## Cu$_{3}$O$_{2}$(BO$_{3}$) (space group No. 14)
r2SCAN+U+rVV10 results
net magnetic moment: 0.00 μB/atom

## α-SnO (space group No. 129)
HSE results
calculated band gap: 0.61 eV
experimental value: band gap = 0.7 eV (indirect, approximate)

## ordered SrLaScGe$_{0.5}$Si$_{0.5}$O$_{6}$ (space group No. 146)
r²SCAN results
formation energy: -3.33 eV/atom

## stannite Cu$_{2}$ZnSiTe$_{4}$
r²SCAN results
calculated band gap: 0.50 eV
experimental value: band gap = 1.47 eV (stannite, 300 K, direct)

## MoB$_{4}$ (space group No. 166), H$_\text{i}$
r²SCAN results
remark: in a cell of 15 atoms
binding energy of one added H atom: -1.18 eV
volume that one added H atom takes up: 2.1 Å³

## LiCuTe (space group No. 216)
HSE results
calculated band gap: 2.25 eV

## LiSr$_{23}$Zr$_{4}$O$_{32}$ (space group No. 8)
PBE0 results
density: 4.65 g/cm³
energy above competing phases: 49 meV/atom

## pyrite-type CoPS
r2SCAN+rVV10 results
net magnetic moment: 0.00 μB/atom

## LaMoB4 (space group Pbam)
r²SCAN results
density: 6.64 g/cm³
energy above competing phases: 43 meV/atom
cohesive energy: 6.24 eV/atom

## Ca2FeGaO6 (space group P21/c)
r2SCAN+rVV10 results
shear modulus: 94 GPa
Young's modulus: 242 GPa

## Li$_{2}$PtSn (space group No. 216)
r²SCAN results
bulk modulus: 88 GPa

## CaMgBe4N4 (space group P-3m1)
r²SCAN results
formation energy: -1.18 eV/atom